At the MACE-MPA-0 (machine-learned potential) level, Bh CoPt shows a bulk modulus K of 231 GPa.

According to PBE0@PBE, La2LuO6Y [Pm] (-2% uniaxial strain along [001]) has a theoretical bandgap of 6.61 eV.

According to PBEsol, ordered Ta0.5Nb0.5Te4 [P422] has a heat of formation of -0.31 eV per atom.

According to PBE0@PBE, ferroelectric LiO3Ta has a theoretical bandgap of 6.27 eV. In the lab, it shows a band gap of 4.6 eV.

According to PET-MAD-S 1.6+D3(BJ) (machine-learned potential), ordered AlP0.8As0.2 [R3m] has an average volume per atom of 20.7 Å³/atom.

At the WC level, FeB-type SiTi (-3.6% uniaxial strain along [100]) shows a DOS within ~0.2 eV of EF of 0.290 states/eV per atom.

At the PBE level, Ge4Sn [I-4m2] (remark: doubtful) shows a DOS within ~0.2 eV of EF of 0.066 states/eV per atom.

At the SevenNet-0 (machine-learned potential) level, Co9Fe [P-6m2] (+1.5% uniaxial strain along [1-100]) shows an average volume per atom of 10.9 Å³/atom.

According to SevenNet-l3i5 (machine-learned potential), AgCu5Al2 [Amm2] has a bulk modulus K of 120 GPa.

At the r2SCAN level, ordered GaP0.75As0.25 [Amm2] (+2.25% uniaxial strain along [100]) shows a lowest Γ-point phonon frequency excluding acoustic modes (imaginary reported as negative) of 73.99 1/cm, an orientationally averaged electronic relative permittivity εr,∞ of 9.941 and a direction-averaged n(0) of 3.153.

At the PBE+D3(BJ) level, S2Sn [I-42d] shows a transverse sound velocity vt of the polycrystalline aggregate of 1.772 km/s and a Debye temperature derived from elastic moduli of 196.5 K.

At the MACE-MPA-0 (machine-learned potential) level, Cs2Pb2Cl3Br3 [Cm] (remark: without LO-TO splitting) shows a highest Γ-point phonon frequency of 225 1/cm.